DFT results

r2SCAN meta-GGA run on orthorhombic BV (Pnma, No. 62) finished: formation energy from the elements = -0.91 eV/atom; vs measured: BV (Cmcm): formation enthalpy -138.49 kJ/mol (298 K)
HSE06 hybrid DFT run on monoclinic FeMnNi8Pt2 (C2/m, No. 12) finished: DOS near E_F (about ±0.4 eV) = 0.237 states/eV per atom, spin polarization P close to the Fermi level = -15.19 %, maximum local spin moment = 4.144 Bohr magnetons, energy relative to the composition-weighted average of MnPtNi4 and FePtNi4 in their Cmmm forms = -11.07 meV per atom
HSE06 hybrid DFT run on cubic N8Si5Sn (F-43m, No. 216) finished: harmonic average of the effective mass of holes over crystal directions = 0.827 m_e, energy relative to the composition-weighted average of Si3N4 and Sn3N4 in their Fd-3m forms = 84.66 meV per atom
r2SCAN meta-GGA run on TaNb11, (001) film, about 15 Å thick, with W for the outermost Nb finished: work function φ = 4.01 eV
GGA-PBEsol run on CsKMg2Sb2 (P4mm) finished: harmonic average of the effective mass of holes over crystal directions = 0.472 m_e, polycrystalline shear modulus in the Voigt-Reuss-Hill approximation = 11.98 GPa, Hill Young's modulus E_H = 29.79 GPa, second-order elastic constant C11 = 50.40 GPa, second-order elastic constant C12 = 6.93 GPa, second-order elastic constant C13 = 11.70 GPa
r2SCAN meta-GGA run on hexagonal Ge2Mo3SiTi3(10-10) surface (P-62m, No. 189), 12.0 Å thick finished: surface formation energy = 2.17 J m⁻²
DFT-LDA run on Sr2CaP4 (Fdd2), (010) surface, 4.3 Å film finished: IP = 3.42 eV
HSE06 hybrid DFT run on tetragonal Bi2IO4Yb (P4/mmm, No. 123), neutral ytterbium monovacancy (V_{Yb}), 32-atom simulation cell finished: DOS near E_F (about ±0.4 eV) = 0.450 states/eV per atom
AM05 run on CaMgGa3 (I-4m2), (100) surface, 4.2 Å film finished: DOS near E_F (about ±0.2 eV) = 0.363 states/eV per atom
optB86b-vdW run on trigonal BGe2Hf6 (P31m, No. 157), neutral hafnium monovacancy (V_{Hf}) (11-fold site), 27-atom simulation cell finished: DOS near E_F (about ±0.4 eV) = 0.759 states/eV per atom
r²SCAN+rVV10 run on monoclinic GeS2Se2Sn (P21/m, No. 11), two-dimensional crystal, number of layers: 4 finished: IP = 6.13 eV
HSE06 hybrid DFT run on anti-NiAs-type NNb finished: DOS near E_F (about ±0.4 eV) = 0.143 states/eV per atom